Computed values

Compound; Symmetry; Case; Method; Remark; Result
normal spinel MgAl2O4; -; -; GGA-PBE; -; hole effective mass (harmonic mean over directions) 2.555 m₀
HfPtSi; F-43m; (001) in-plane biaxial strain of +1.2%; GGA-PBEsol; -; "hole effective mass (harmonic mean over directions) 0.411 m₀; modulus of rigidity (Hill average) 69.19 GPa; aggregate Young's modulus Y (VRH) 182.3 GPa; E(ε) − E(0) 3.599 meV atom⁻¹; avg. in-plane stress (+ = tension) 2.657 GPa"
Ga2ScN3; I-4m2; on the lattice of Ga2AlN3; LDA; -; hole effective mass (harmonic mean over directions) 0.910 m₀
SrAgTeF; P4/nmm; at the lattice parameters of BaAgTeF; GGA-PBEsol; doubtful; hole effective mass (harmonic mean over directions) 0.412 m₀